{"formula": "vacancy-compensated Mn-doped HfO2 (monoclinic, P21/c) with 9.38% Mn on cation sites and 4.69% vacancies on O sites", "case": "fully relaxed Hf29Mn3O61 supercell, one special quasi-random structure", "xc": "PBEsol", "remark": "not checked against measurements; the polar phase is strongly distorted", "total energy difference with respect to the polar Pca2_1 polymorph [meV per formula unit]": -44.3}
{"formula": "monolayer HfS2 on a polar monolayer of CuInP2S6", "case": "√3×√3 on 1×1 cells, rotated by 30°, the polar layer strained to fit, the polar layer's dipole away from HfS2, which lies on its side without the Cu", "xc": "r2SCAN+rVV10", "remark": "not checked against measurements", "VB offset (positive when the HfS2 edge lies above the polar layer's) [eV]": -0.063, "HfS2 VBM vs. vacuum below the polar layer [eV]": -6.210, "CB offset of HfS2 measured from the polar layer's CB edge [eV]": -0.182, "HfS2 CB edge vs. vacuum below the polar layer [eV]": -4.595}